Computed values

Formula, System, Method, Remark, dTS(H–O) of the bond formed in the reaction [Å], dTS(Ru–H) of the bond formed in the reaction [Å], Interatomic H–H distance at the TS for a bond that breaks [Å], Lower bound on ν_imag of the transition state [cm^-1], ZPE correction to ETS (reference: separated reactants) [eV]
"methylated amorphous SiO2 (a model of SiOCH), with 2.8 Si-CH3 and 1.4 OH per nm², carrying the product of C-H* + RuO4 → C-(RuO4·H)*", "reaction RuO2(OH)(μ-O)* + H2 → RuHO(OH)2(μ-O)*, 1.45 nm² periodic slab model", r²SCAN+rVV10, one patch of a glass that a learned potential made; the slab may have a lower form, 1.37, 1.81, 0.98, 1619, 0.11